First-principles data

[DFT (r2SCAN)] Cs2BiInF6 in C2/m, monoclinic: net magnetization = 0.00 μ_B/atom
[DFT (r2SCAN)] TlMnCrCl6 in F-43m, cubic: net magnetization = 0.89 μ_B/atom
[r²SCANh] Ca2YH7 in Imm2, orthorhombic: net magnetization = 0.00 μ_B/atom
[r²SCAN+D4] Ge2Te in P-3m1, trigonal: net magnetization = 0.00 μ_B/atom
[r²SCAN+U] Cs2GaMoF6 in Fm-3m, cubic: net magnetization = 0.00 μ_B/atom
[r²SCAN+rVV10] PaCI in C2/m, monoclinic (remark: the magnetic order is undecided): net magnetization = 0.00 μ_B/atom
[r²SCAN+rVV10] InBr in P-3m1, trigonal: net magnetization = 0.00 μ_B/atom
[r²SCAN+rVV10] Mn2F7 in P-1: net magnetization = 0.00 μ_B/atom
[DFT (r2SCAN)] Mn4Co3Al in R3m, rhombohedral: net magnetization = 1.25 μ_B/atom
[DFT (r2SCAN)] Sr2Ni3Ge2 in R-3m, rhombohedral: net magnetization = 0.00 μ_B/atom
[DFT (r2SCAN)] ScMn2Ga in Pmmn: net magnetization = 0.00 μ_B/atom
[r²SCAN+rVV10] Eu2P2O7 in C2/m, monoclinic: net magnetization = 1.27 μ_B/atom
[DFT-PBE] LiBe2BO4 in Pc, monoclinic: net magnetization = 0.00 μ_B/atom
[DFT (r2SCAN)] BaZrO3 in Pnma, orthorhombic: net magnetization = 0.00 μ_B/atom
[DFT (r2SCAN)] Al7C3N3 in P6_3mc, hexagonal: net magnetization = 0.00 μ_B/atom
[r²SCAN+U] MnFeI2F2 in I4_122, tetragonal: net magnetization = 0.00 μ_B/atom
[r²SCAN+rVV10] KNb3O6 in P6_322, hexagonal: net magnetization = 0.00 μ_B/atom
[DFT-PBE] Mg3TeO6 in R3, rhombohedral: net magnetization = 0.00 μ_B/atom
[r²SCAN+rVV10] Cs3SbS3 in P2_13, cubic: net magnetization = 0.00 μ_B/atom
[r²SCAN+U] NaFePt2O6 in P2_1/m, monoclinic: net magnetization = 0.00 μ_B/atom
[r²SCAN+rVV10] GdPtCu2Zn2 in C2221: net magnetization = 0.00 μ_B/atom
[DFT (r2SCAN)] ordered In0.5Al0.5N in I-42d, tetragonal: net magnetization = 0.00 μ_B/atom
[DFT (r2SCAN)] Ba2AlRuO6 in P-3m1, trigonal: net magnetization = 0.00 μ_B/atom
[r²SCAN+rVV10] SrPdS2 in Cmcm, orthorhombic: net magnetization = 0.00 μ_B/atom
[r²SCAN+U+rVV10] Cs3FeCl2F4 in P4/mmm: net magnetization = 0.00 μ_B/atom
[DFT (r2SCAN)] La7Sb3As6 in Fm-3m, cubic: net magnetization = 0.00 μ_B/atom
[DFT (r2SCAN)] MgAc2ZrO6 in R-3: net magnetization = 0.00 μ_B/atom
[r²SCAN+U] CrMoF5 in P-1, triclinic: net magnetization = 0.00 μ_B/atom
[DFT-PBE] clinopyroxene MgGeO3 in C2/c: net magnetization = 0.00 μ_B/atom
[HSEsol] kesterite-type Cu2ZnGeS4: net magnetization = 0.00 μ_B/atom
[DFT-PBE] Pd9In in C2, monoclinic: net magnetization = 0.00 μ_B/atom
[DFT (r2SCAN)] Zr4Mn5Co7Ir4 in I-4, tetragonal: net magnetization = 1.52 μ_B/atom